DFT-r2SCAN run on a-InGaO (In:Ga = 1:1), O atom (bonded to 2 In and 1 Ga; 2.58 Å from the defect) at an O vacancy with one H 2.1 Å away (charge -1; as H on metal; the missing O was bonded to 1 In and 2 Ga; the metals nearest to the vacant site are Ga at 1.4 Å, In at 1.7 Å, Ga at 2.5 Å, Ga at 3.4 Å and Ga at 3.4 Å) (remark: such values missed their lab check; a learned potential made the glass; the structure isn't a minimum in HSE06; metals trap two of the electrons, and in HSE06 such forms are almost never as stable as charge +1) finished: quadrupole coupling C_Q of ¹⁷O = 4.47 MHz, field-gradient asymmetry η = 0.52
DFT-r2SCAN run on amorphous oxide with a metal composition of In:Ga:Zn = 2:1:3, O atom (bonded to 4 Zn at 1.93 to 2.04 Å), quenched structure 7, no defects (remark: such values missed their lab check; a learned potential made the glass) finished: quadrupole coupling C_Q of ¹⁷O = -2.52 MHz, field-gradient asymmetry η = 0.41
LAK on r²SCAN geometries run on a-InGaO (In:Ga = 3:1), O atom (bonded to 2 In and 1 Ga; 3.13 Å from the defect) at an O vacancy (charge 0; the missing O was bonded to 3 In; nearest metals In at 1.6 Å, In at 2.2 Å, In at 2.6 Å, In at 2.8 Å and Ga at 3.0 Å) (remark: such values missed their lab check; a learned potential made the glass) finished: quadrupole coupling C_Q of ¹⁷O = 5.83 MHz
DFT-r2SCAN run on amorphous In-Ga-Zn oxide (In:Ga:Zn = 1:4:1), O atom (bonded to 1 In and 2 Ga; 2.91 Å from the defect) at an O vacancy (charge 0; the missing O was bonded to 1 In, 2 Ga and 1 Zn; nearest metals Ga at 1.5 Å, Zn at 1.8 Å, In at 2.3 Å, Ga at 2.8 Å and Zn at 3.1 Å) (remark: such values missed their lab check; a learned potential made the glass; the sign means little, as η is near 1) finished: quadrupole coupling C_Q of ¹⁷O = 5.92 MHz, field-gradient asymmetry η = 0.98
LAK on r²SCAN geometries run on a-GaZnO (Ga:Zn = 2:1), O atom (bonded to 3 Ga; 3.12 Å from the defect) at an O vacancy with one H 2.8 Å away (charge -1; as H on metal; the missing O was bonded to 2 Ga and 1 Zn; the metals nearest to the vacant site are Ga at 1.5 Å, Ga at 1.5 Å, Zn at 2.6 Å, Ga at 3.5 Å and Zn at 3.5 Å) (remark: such values missed their lab check; a learned potential made the glass; metals trap two of the electrons) finished: quadrupole coupling C_Q of ¹⁷O = 5.68 MHz
DFT-r2SCAN run on a-GaZnO (Ga:Zn = 1:5), O atom (bonded to 1 Ga and 3 Zn; 3.53 Å from the defect) at an O vacancy with one H 2.3 Å away (charge -1; as H on metal; the missing O was bonded to 1 Ga and 3 Zn; the metals nearest to the vacant site are Zn at 1.3 Å, Ga at 1.5 Å, Zn at 2.0 Å, Zn at 2.4 Å and Zn at 3.5 Å) (remark: such values missed their lab check; a learned potential made the glass; metals trap two of the electrons, and in HSE06 such forms are almost never as stable as charge +1) finished: quadrupole coupling C_Q of ¹⁷O = 1.89 MHz, field-gradient asymmetry η = 0.12
DFT-r2SCAN run on a-GaZnO (Ga:Zn = 1:1), O atom (bonded to 2 Ga and 1 Zn; 3.77 Å from the defect) at an O vacancy (charge 0; the missing O was bonded to 1 Ga and 2 Zn; nearest metals Ga at 1.5 Å, Zn at 1.8 Å, Zn at 2.1 Å, Ga at 2.8 Å and Ga at 3.3 Å) (remark: such values missed their lab check; a learned potential made the glass) finished: quadrupole coupling C_Q of ¹⁷O = 4.62 MHz, field-gradient asymmetry η = 0.36
HSE06 on r²SCAN geometries run on amorphous Ga2O3, O atom (bonded to 3 Ga at 1.87 to 1.92 Å), defect-free, quenched sample 7 (remark: such values missed their lab check; a learned potential made the glass) finished: quadrupole coupling C_Q of ¹⁷O = 5.87 MHz
HSE06 on r²SCAN geometries run on a-InZnO (In:Zn = 1:5), O atom (bonded to 1 In and 3 Zn at 1.93 to 2.15 Å), quenched structure 3, no defects (remark: such values missed their lab check; a learned potential made the glass) finished: quadrupole coupling C_Q of ¹⁷O = 1.60 MHz
HSE06 on r²SCAN geometries run on amorphous oxide with a metal composition of In:Ga:Zn = 3:2:1, O atom (of a hydroxyl; neighbours Ga at 2.07 Å (which has 4 O), In at 2.20 Å (6 O), In at 2.26 Å (7 O); H at 0.979 Å; 0.98 Å from the defect) at interstitial H (charge -1; as a hydroxyl; nearest metals Ga at 2.6 Å, Ga at 2.6 Å, In at 2.6 Å, Ga at 2.6 Å and In at 2.7 Å) (remark: such values missed their lab check; a learned potential made the glass; it may ionize in a larger cell; metals trap two of the electrons, and in HSE06 such forms are almost never as stable as charge +1) finished: quadrupole coupling C_Q of ¹⁷O = -5.71 MHz, field-gradient asymmetry η = 0.59
DFT-r2SCAN run on a-InGaO (In:Ga = 1:5), O atom (bonded to 3 Ga at 1.87 to 2.03 Å), quenched structure 5, no defects (remark: such values missed their lab check; a learned potential made the glass) finished: quadrupole coupling C_Q of ¹⁷O = 5.36 MHz, field-gradient asymmetry η = 0.45
HSE06 on r²SCAN geometries run on low-density a-InGaZnO4 (ρ = 5.24 g/cm³), O atom (bonded to 2 In and 1 Zn; 2.34 Å from the defect) at an O vacancy with one H 4.2 Å away (charge -1; as H on metal; the missing O was bonded to 2 In and 1 Zn; the metals nearest to the vacant site are In at 1.6 Å, In at 1.8 Å, Zn at 2.2 Å, Zn at 2.6 Å and In at 3.4 Å) (remark: such values missed their lab check; a learned potential made the glass; metals trap two of the electrons, and in HSE06 such forms are almost never as stable as charge +1) finished: quadrupole coupling C_Q of ¹⁷O = 6.17 MHz
LAK on r²SCAN geometries run on a-InGaO (In:Ga = 1:2), O atom (bonded to 3 Ga; 2.74 Å from the defect) at an O vacancy holding one H (charge -1; as H on metal; the missing O was bonded to 3 Ga; nearest metals Ga at 1.6 Å, Ga at 2.1 Å, Ga at 2.9 Å, In at 3.1 Å and In at 3.4 Å) (remark: such values missed their lab check; a learned potential made the glass; metals trap two of the electrons, and in HSE06 such forms are almost never as stable as charge +1; includes a lasting rearrangement of the glass) finished: quadrupole coupling C_Q of ¹⁷O = 6.34 MHz
HSE06 on r²SCAN geometries run on amorphous oxide with a metal composition of In:Ga:Zn = 5:1:6, O atom (bonded to 2 In and 2 Zn; 3.08 Å from the defect) at two interstitial H from a split H2 (charge 0; as one H on metal and a hydroxyl; the metals nearest to either H are Zn at 1.7 Å, Zn at 1.8 Å, In at 2.7 Å, Zn at 2.7 Å and Zn at 2.7 Å) (remark: such values missed their lab check; a learned potential made the glass) finished: quadrupole coupling C_Q of ¹⁷O = 4.08 MHz
HSE06 on r²SCAN geometries run on amorphous oxide with a metal composition of In:Ga:Zn = 3:1:2, O atom (bonded to 1 In, 1 Ga and 2 Zn; 2.60 Å from the defect) at interstitial H (charge +1; as a hydroxyl; nearest metals In at 2.4 Å, In at 2.4 Å, Ga at 2.4 Å, Zn at 2.6 Å and Zn at 3.2 Å) (remark: such values missed their lab check; a learned potential made the glass) finished: quadrupole coupling C_Q of ¹⁷O = -4.50 MHz
LAK on r²SCAN geometries run on amorphous oxide with a metal composition of In:Ga:Zn = 3:1:1, O atom (bonded to 2 In and 2 Zn; to 2 In and 1 Zn without the defect; 2.68 Å from the defect) at an O vacancy (charge +2; the missing O was bonded to 2 In and 2 Zn; nearest metals Zn at 2.1 Å, In at 2.2 Å, In at 2.4 Å, Zn at 3.1 Å and In at 3.8 Å) (remark: such values missed their lab check; a learned potential made the glass) finished: quadrupole coupling C_Q of ¹⁷O = -1.23 MHz
LAK on r²SCAN geometries run on a-InZnO (In:Zn = 2:1), O atom (bonded to 3 In; 2.91 Å from the defect) at an O vacancy with one H 3.1 Å away (charge -1; as H on metal; the missing O was bonded to 3 In; the metals nearest to the vacant site are In at 1.5 Å, In at 2.1 Å, In at 2.4 Å, Zn at 2.4 Å and In at 3.6 Å) (remark: such values missed their lab check; a learned potential made the glass; it may ionize in a larger cell; metals trap two of the electrons, and in HSE06 such forms are almost never as stable as charge +1; includes a lasting rearrangement of the glass) finished: quadrupole coupling C_Q of ¹⁷O = 4.99 MHz
LAK on r²SCAN geometries run on a-InZnO (In:Zn = 5:1), O atom (bonded to 3 In and 1 Zn; 2.65 Å from the defect) at interstitial H (charge -1; as a hydroxyl; nearest metals Zn at 2.5 Å, In at 2.6 Å, In at 2.9 Å, In at 2.9 Å and In at 3.0 Å) (remark: such values missed their lab check; a learned potential made the glass; it may ionize in a larger cell; metals trap two of the electrons, and in HSE06 such forms are almost never as stable as charge +1) finished: quadrupole coupling C_Q of ¹⁷O = 2.68 MHz
DFT-r2SCAN run on amorphous oxide with a metal composition of In:Ga:Zn = 1:3:2, O atom (bonded to 1 Ga and 3 Zn at 1.89 to 2.00 Å), quenched structure 8, no defects (remark: such values missed their lab check; a learned potential made the glass) finished: quadrupole coupling C_Q of ¹⁷O = 1.61 MHz, field-gradient asymmetry η = 0.85
DFT-r2SCAN run on amorphous In-Zn oxide (In:Zn = 1:3), O atom (bonded to 1 In and 3 Zn; 3.45 Å from the defect) at an O vacancy with one H 3.9 Å away (charge -1; as H on metal; the missing O was bonded to 1 In and 3 Zn; the metals nearest to the vacant site are Zn at 1.5 Å, Zn at 1.7 Å, Zn at 1.8 Å, Zn at 2.6 Å and Zn at 2.9 Å) (remark: such values missed their lab check; a learned potential made the glass; metals trap two of the electrons, and in HSE06 such forms are almost never as stable as charge +1) finished: quadrupole coupling C_Q of ¹⁷O = -3.54 MHz, field-gradient asymmetry η = 0.32
LAK on r²SCAN geometries run on amorphous oxide with a metal composition of In:Ga:Zn = 2:3:1, O atom (bonded to 2 In and 1 Zn; to 2 In, 1 Ga and 1 Zn without the defect; 2.24 Å from the defect) at an O vacancy (charge +2; the missing O was bonded to 2 In and 2 Zn; nearest metals In at 1.8 Å, Zn at 2.0 Å, Zn at 2.3 Å, In at 3.0 Å and Ga at 3.3 Å) (remark: such values missed their lab check; a learned potential made the glass) finished: quadrupole coupling C_Q of ¹⁷O = 5.21 MHz
HSE06 on r²SCAN geometries run on a-InGaO (In:Ga = 2:1), O atom (bonded to 2 In and 1 Ga; 3.84 Å from the defect) at an O vacancy (charge 0; the missing O was bonded to 4 In; nearest metals In at 1.8 Å, In at 1.9 Å, In at 2.4 Å, In at 2.5 Å and Ga at 3.5 Å) (remark: such values missed their lab check; a learned potential made the glass) finished: quadrupole coupling C_Q of ¹⁷O = 4.92 MHz
LAK on r²SCAN geometries run on amorphous oxide with a metal composition of In:Ga:Zn = 1:2:1, O atom (of a hydroxyl; neighbours In at 2.16 Å (which has 5 O), In at 2.24 Å (5 O), In at 2.65 Å (5 O); H at 0.974 Å; 0.97 Å from the defect) at an O vacancy holding two H (charge +2; as one H on metal and a hydroxyl; the missing O was bonded to 2 In, 1 Ga and 1 Zn; nearest metals Zn at 2.0 Å, In at 2.2 Å, In at 2.3 Å, Ga at 2.5 Å and In at 3.4 Å) (remark: such values missed their lab check; a learned potential made the glass) finished: quadrupole coupling C_Q of ¹⁷O = -6.13 MHz, field-gradient asymmetry η = 0.69
HSE06 on r²SCAN geometries run on amorphous oxide with a metal composition of In:Ga:Zn = 2:1:1, O atom (bonded to 3 In; 2.73 Å from the defect) at an O vacancy with one H 2.6 Å away (charge -1; as H on metal; the missing O was bonded to 3 In; the metals nearest to the vacant site are In at 1.7 Å, In at 1.8 Å, In at 2.3 Å, In at 3.1 Å and Ga at 3.4 Å) (remark: such values missed their lab check; a learned potential made the glass; it may ionize in a larger cell; metals trap two of the electrons, and in HSE06 such forms are almost never as stable as charge +1) finished: quadrupole coupling C_Q of ¹⁷O = 2.85 MHz